Simulation summary

Crystal; Space group; System; Functional; Result
BiAgCs₂Cl₆ double perovskite; -; -; r2SCAN and r2SCAN+rVV10; highest polar longitudinal optical phonon frequency 262 cm⁻¹
LiB₁₃C₂; Imma, no. 74; at 600 K; DFT-r2SCAN; "lattice thermal conductivity (κl) along [100] 11 W/mK; κ_lat (b axis) 7.8 W/mK; c-axis phonon thermal conductivity kph 11 W/mK"
HgK₄P₂; R3̄m, no. 166; at 300 K; r2SCAN+rVV10; "heat-carrier mean free path (median) 30 nm; thermal-conductivity-weighted median phonon group velocity 1.7 km s⁻¹; κ-weighted median phonon relaxation time 15 ps"
MgPbF₆; R3̄, no. 148; -; DFT-r2SCAN; "pressure coefficient of the highest-frequency mode -1.7 cm-1/GPa; Grueneisen coefficient of the highest-lying vibrational mode -0.06; lowest mode gamma of vibrations at 50 cm-1 or higher -0.5; B 20 GPa"